DFT results

MgO in #225, B<sub>O</sub> defect by r2SCAN -> displacement of the B atom from the lattice site (charge +5) 1.78 Å